First-principles data

Crystal & Theory & Remark & Dissociation energy at 0 K [eV] \\
\hline
formation of Mo(O)H⁺ by gas-phase elimination of atomic Cl from the rearranged molecular ion Mo(O)HCl⁺ & ωB97M-V//ωB97X-D3(BJ) & not checked against measurements & 4.06 \\
fragmentation of gas-phase TaF(OH)⁺ to OH⁺ and neutral TaF & ωB97M-V//ωB97X-D3(BJ) & not checked against measurements & 11.01 \\